DFT results

## LaHfRh2 [P4/mmm], point defect La_Hf⁰, 32-atom cell, from the pure elements
PET-OMat-S (machine-learned potential) results
E_f: 1.26 eV

## Rh5Co7 [P3m1]
SCAN results
electronic DOS in a window of about ±0.4 eV centered on the Fermi energy: 0.903 states/eV per atom
spin polarization ratio near the Fermi energy: -36.86 %
highest spin moment of any atom: 2.147 μB

## CdZn3Se2Te2(11-20) surface [R3m], 8.4 Å film
r2SCAN+D4 results
E_vac − E_CBM: 3.61 eV

## In6N2P3Sb [Pm], point defect In_P⁰ (site 1 of 3), 24-atom cell, from the pure elements
HSE06 results
remark: doubtful: it includes the strain energy of another functional's geometry
E_f: 2.85 eV